Within r2SCAN+rVV10, Cu2 K1 Sc1 Sr2 Zn2 [P-6m2] is found to have a computed VBM–CBM gap of 0.00 eV.

the (213) Ge1 Rh2 Ti1 surface [I4/mmm] was studied in r2SCAN, where its vacuum work function equals 4.54 eV.

Within r2SCAN, the (102) Bi1 Ca1 O6 V1 Zn1 surface [Ama2] (remark: perhaps lowered by a distortion) is found to have a surface energy per unit area of 0.55 J m-2.

La3Y3O8(NO3)2 [P-1] was studied in HSE06, where its computed direct gap E_g^dir equals 3.48 eV.

Within r2SCAN, Co2 Ge3 Ti4 [Amm2] is found to have a maximum magnetic moment on an individual atom of 1.48 μB, a saturation magnetic polarisation J_s of 0.00 T, an absolute spin polarisation at the Fermi level of 0.00 % and an energy advantage of parallel spin alignment over the best alternative arrangement of -16 meV per magnetic atom.

Within r2SCAN, Bi1 C1 Nb2 [P-3m1] is found to have a formation enthalpy of -0.38 eV/atom.

Within SCAN, C6 Cr3 Sb1 Sn1 Te2 [P3m1] is found to have an atomic volume of 18.3 Å³ per atom.

TlCrGeSeS3 [P-1] was studied in HSE06, where its computed direct gap E_g^dir equals 1.69 eV and its computed electronic band gap E_g with SOC included equals 1.65 eV.